DFT results

Formula & Symmetry & Method & Result \\
\hline
IrTlPbH$_6$ & P3m1, #156 & r2SCAN shifted to the HSE06 gap+SOC & refractive index in the long-wavelength limit 2.63; ε$_∞$ 6.91; n(589 nm) 2.91; Δn(λ → ∞) 0.223; birefringence (λ = 589 nm) 0.264; photon energy hν at the 1 per micron onset of direct absorption 2.64 eV \\
CsNa2BO3 & Pmmn & DFT (r2SCAN) & elastic tensor component C$_{44}$ 25.3 GPa; elastic tensor component C$_{55}$ 20.1 GPa; elastic tensor component C$_{66}$ 10.8 GPa \\